compound & space group & case & method & remark & result & experiment \\
\hline
Ir5GaAl4 & P4/mmm & - & PBEsol & without LO-TO splitting & maximum zone-center phonon frequency (no LO-TO splitting) 428 1/cm & - \\
PtAl$_{4}$ intermetallic & R-3m & - & LDA & - & cell volume per atom 15.5 Å3/atom & - \\
Al$_{4}$Se$_{3}$S$_{3}$ & Cm & - & evGW0@PBEsol & - & theoretical direct band gap 2.663 eV & - \\
FrTl$_{2}$NbS$_{4}$ (francium thallium niobium sulfide) & I-42m & +1.6% uniaxial strain along [110] & r²SCAN & - & lowest optical phonon frequency at Γ (imaginary shown as negative) 23.63 1/cm; average high-frequency dielectric constant 5.038; zero-frequency electronic refractive index (directional average) 2.245 & - \\
Li2CdSiSe2Te2 & Fmm2 & - & r²SCAN & - & formation energy per atom -0.78 eV/atom & - \\
α-LiAlO2 & R-3m & - & RPA@r2SCAN & - & formation energy per atom -3.05 eV/atom & LiAlO2 (phase not stated): formation enthalpy = -1189.6 kJ/mol (298 K) \\
Ti$_{2}$V$_{3}$C$_{4}$ (titanium vanadium carbide) & C2/m & at 4 GPa & HSE06 & - & theoretical VBM–CBM gap 0.00 eV & - \\
fluorite-type PtGa2 & Fm-3m & -1% uniaxial strain along [001] & r²SCAN & without LO-TO splitting & maximum zone-center phonon frequency (no LO-TO splitting) 171 1/cm & - \\